Task: estimate the DFT (r2SCAN) result for BaCu2SnGe (space group P4/nmm).
Answer: volume-normalised absorption cross-section of a small spherical particle in water over 400–700 nm 20 μm²/μm³ and volume-normalised absorption cross-section of a small spherical particle in water over 700–1350 nm 8.1 μm²/μm³

Task: estimate the DFT (r2SCAN) result for GaZrSc (space group P6₃/mmc, No. 194).
Answer: imaginary part of the interband dielectric function at 0.5 eV 40, imaginary part of the interband dielectric function at 0.75 eV 51, imaginary part of the interband dielectric function at 1 eV 44, imaginary part of the interband dielectric function at 1.25 eV 24, imaginary part of the interband dielectric function at 1.5 eV 21 and imaginary part of the interband dielectric function at 2 eV 17

Q: What does r2SCAN+rVV10 give for Sr6TeSe3S2 (space group C2/m)?
A: The elastic constant C46 is -5.4 GPa.

Task: estimate the DFT (r2SCAN) result for GaIn₃Sr (space group I4mm, No. 107).
Answer: crystallographic density Dx 6.19 g cm⁻³

Task: estimate the hybrid DFT (HSE06) result for NaNdGa4S8 (space group Fddd) (remark: 4f levels left out).
Answer: computed smallest valence-to-conduction band separation at the same k-point 3.12 eV

Task: estimate the DFT (r2SCAN) result for Gd₂Pb₂O₇ pyrochlore.
Answer: V/N 14.1 Å^3/atom

Task: estimate the DFT (r2SCAN) result for Sn₃MgY (space group Pbcm, No. 57).
Answer: yttrium 4d density of states at the Fermi energy per eV per yttrium atom 0.51, tin 5s density of states at the Fermi energy per eV per tin atom 0.049 and tin 5p density of states at the Fermi energy per eV per tin atom 0.47

Q: What does r2SCAN+U give for CoNaCs₂O₄ (space group P2₁/m, No. 11)?
A: The nearest-neighbour Co–O distance is 1.68 Å, the nearest-neighbour Na–O distance is 2.30 Å and the nearest-neighbour Cs–O distance is 3.03 Å.